DFT results

compound, space group, functional, result
K2TeBr4, #139, r2SCAN+rVV10, shortest Te–Br bond length 2.76 Å; shortest K–Br bond length 3.40 Å
Na2LiTlCl6 (sodium lithium thallium chloride), #146, r2SCAN+rVV10, Bader volume averaged over Na sites 9.0 Å³; Bader volume averaged over Li sites 3.8 Å³; Bader volume averaged over Tl sites 17.6 Å³; Bader volume averaged over Cl sites 33.6 Å³